{"formula": "amorphous SiO2 surface bearing 4.1 OH groups per nm²", "case": "reaction O-H* + MoCl5 → O-MoCl4* + HCl at a full inhibitor layer of butanoic acid (bound by nPrCOOH + OH* → C4H7O2* + H2O; 3.4 per nm²), less one molecule per cell,, simulation cell cross-section 1.45 nm²", "xc": "r2SCAN+rVV10", "remark": "not checked against measurements; an unconfirmed saddle; one patch of a glass that a learned potential made; the slab has a lower form", "saddle-point energy relative to the isolated reactants [eV]": -0.24, "activation barrier from the adsorbed state [eV]": 0.95, "transition-state destabilization by the inhibitor (positive if raised), inhibited minus uninhibited surface at their respective best sites [eV]": 0.18}
{"formula": "amorphous Al2O3 surface bearing 7.2 OH groups per nm²", "case": "reaction O-H* + Ru(EtCp)2 → O-Ru(EtCp)* + EtCpH (Ru(EtCp)2 = bis(ethylcyclopentadienyl)ruthenium) at a full inhibitor layer of acetylacetone (enol) (bound by Hacac + OH* → C5H7O2* + H2O; 3.6 per nm²), simulation cell cross-section 1.11 nm²", "xc": "ωB97M-V//r2SCAN+rVV10", "remark": "not checked against measurements; from a constrained structure, not a true saddle; one patch of a glass that a learned potential made; the slab has a lower form", "saddle-point energy relative to the isolated reactants [eV]": 3.98, "transition-state destabilization by the inhibitor (positive if raised), inhibited minus uninhibited surface at their respective best sites [eV]": 2.95}
{"formula": "amorphous Si3N4 with surface densities of 4.3 NH2 and 4.3 NH per nm²", "case": "reaction N-H* + Ru(EtCp)2 → N-Ru(EtCp)* + EtCpH (Ru(EtCp)2 = bis(ethylcyclopentadienyl)ruthenium) at a full inhibitor layer of benzotriazole (bound by benzotriazole + NH2* → C6H4N3* + NH3; 3.4 per nm²), less one molecule per cell,, simulation cell cross-section 1.16 nm²", "xc": "HSE06-D3(BJ)//r2SCAN+rVV10", "remark": "not checked against measurements; its edge-sharing tetrahedra may be unusually reactive; one patch of a glass that a learned potential made; the slab has a lower form", "saddle-point energy relative to the isolated reactants [eV]": 2.06, "activation barrier from the adsorbed state [eV]": 3.18, "transition-state destabilization by the inhibitor (positive if raised), inhibited minus uninhibited surface at their respective best sites [eV]": 0.38, "reaction energy with the products still adsorbed, referenced to the separated reactants [eV]": 1.16, "E(separated products) − E(separated reactants) [eV]": 1.86}
{"formula": "amorphous HfO2 surface bearing 6.7 OH groups per nm²", "case": "reaction O-H* + HfCp(NMe2)3 → O-Hf(C5H5)(NMe2)2* + HNMe2 (HfCp(NMe2)3 = (cyclopentadienyl)tris(dimethylamido)hafnium) at a full inhibitor layer of butyl(dimethylamino)dimethylsilane (bound by SiMe2(nBu)(NMe2) + H* → SiC6H15* + C2H7N; 2.5 per nm²), less one molecule per cell,, simulation cell cross-section 1.19 nm²", "xc": "optB88-vdW//r2SCAN+rVV10", "remark": "not checked against measurements; one patch of a glass that a learned potential made", "saddle-point energy relative to the isolated reactants [eV]": -0.17, "activation barrier from the adsorbed state [eV]": 1.06, "transition-state destabilization by the inhibitor (positive if raised), inhibited minus uninhibited surface at their respective best sites [eV]": 1.56, "reaction energy with the products still adsorbed, referenced to the separated reactants [eV]": -0.97, "E(separated products) − E(separated reactants) [eV]": -1.04}
{"formula": "bare W(110)", "case": "reaction [C2H3O2]* + Mo(MeCp)(CO)2(NO) → [C2H3O2]Mo(MeCp)(CO)(NO)* + CO (Mo(MeCp)(CO)2(NO) = dicarbonyl(methylcyclopentadienyl)(nitrosyl)molybdenum) at a full inhibitor layer of acetic acid (bound by AcOH → C2H3O2* + ½ H2; 7.4 per nm²), less one molecule per cell,, 1.48 nm² cell", "xc": "optB88-vdW//r2SCAN+rVV10", "remark": "not checked against measurements; an unconfirmed saddle", "saddle-point energy relative to the isolated reactants [eV]": 1.60, "activation barrier from the adsorbed state [eV]": 2.22}
{"formula": "bare Ru(0001)", "case": "reaction RuO4 → RuO3* + O* at a full inhibitor layer of isopropanol (bound by iPrOH → C3H7O* + ½ H2; 3.8 per nm²), less one molecule per cell,, 1.57 nm² cell", "xc": "r2SCAN+rVV10", "remark": "not checked against measurements; an unconfirmed saddle", "saddle-point energy relative to the isolated reactants [eV]": -5.53, "transition-state destabilization by the inhibitor (positive if raised), inhibited minus uninhibited surface at their respective best sites [eV]": -0.27}
{"formula": "clean (111) surface of copper", "case": "reaction HfCp(NMe2)3 → C11H22HfN3* + H* (by C-H scission; HfCp(NMe2)3 = (cyclopentadienyl)tris(dimethylamido)hafnium) at a full inhibitor layer of aniline (bound by aniline → C6H6N* + ½ H2; 5.4 per nm²), simulation cell cross-section 1.48 nm²", "xc": "rev-vdW-DF2//r2SCAN+rVV10", "remark": "not checked against measurements; a surface atom is drawn up, over an unknown barrier; from a constrained structure, not a true saddle", "saddle-point energy relative to the isolated reactants [eV]": 2.58, "activation barrier from the adsorbed state [eV]": 3.11, "transition-state destabilization by the inhibitor (positive if raised), inhibited minus uninhibited surface at their respective best sites [eV]": 2.92}
{"formula": "O-terminated TiN(111) with 1 ML O on the sites of the next N layer and H on 1/3 of the O atoms", "case": "reaction O-H* + Ru(tmm)(CO)3 → O-Ru(CO)3(tmm·H)* (Ru(tmm)(CO)3 = tricarbonyl(trimethylenemethane)ruthenium) at a full inhibitor layer of trimethoxy(propyl)silane (bound by Si(nPr)(OMe)3 + H* → SiC5H13O2* + CH4O; 1.8 per nm²), less one molecule per cell,, simulation cell cross-section 1.62 nm²", "xc": "r2SCAN+rVV10", "remark": "not checked against measurements; from a constrained structure, not a true saddle", "saddle-point energy relative to the isolated reactants [eV]": -0.39, "activation barrier from the adsorbed state [eV]": 0.44, "transition-state destabilization by the inhibitor (positive if raised), inhibited minus uninhibited surface at their respective best sites [eV]": -1.23}